{"compound": "p(2×2) asymmetric-dimer reconstruction of clean Ge(100)", "system": "C atom (bonded to H and 2 C; one of 4 alike) of intact adsorbed benzene, coverage 0.78 × 10¹⁴ cm⁻²", "method": "HSE06 ΔSCF on r2SCAN+rVV10 geometries", "C 1s binding energy (referenced to the vacuum level of the adsorbate-free surface, calibrated to one measured line) [eV]": 288.79}